First-principles data

Within MACE-MPA-0 (machine-learned potential), SnNiCu2 in Pm is found to have a Hill shear modulus of 43.82 GPa, a Hill-averaged Young's modulus of 117.8 GPa, an isotropic Poisson ratio (VRH) of 0.344, an isotropic aggregate VP of 4.489 km s⁻¹, a polycrystalline transverse sound velocity of 2.190 km s⁻¹ and an elastic Debye temperature θD of 305.1 K.